Simulation summary

LDA gives Ga3CdZn2V [C2/m] a Debye temperature from elastic constants of 384.1 K.
N12 gives the (010) surface of BaCu2P4 [Fddd] (12.6 Å film) (remark: doubtful: it includes the strain energy of another functional's geometry) a specific surface energy of 0.66 J/m2.